Computed values

Formula	Symmetry	Theory	Absorption cross section per particle volume (C_abs/V) for a small sphere immersed in water, 400 to 700 nm [μm²/μm³]	Absorption cross section per particle volume (C_abs/V) for a small sphere immersed in water, 700 to 1350 nm [μm²/μm³]
AlAg5	#10	r²SCAN	22	1.9
Au6Cu2Ge	#12	r²SCAN	20	3.3
Ga5RhSc6	#65	r²SCAN	14	4.4
ZnMg11Ca	#12	r²SCAN	8.2	2.1
In3Pt4La2Ge	#115	r²SCAN	24	5.8
WNb2Sc3C6	#12	r²SCAN	15	6.4
AgIrLa2	#62	r²SCAN	16	7.0
Nb6NiC4	Cmcm	r²SCAN	13	4.9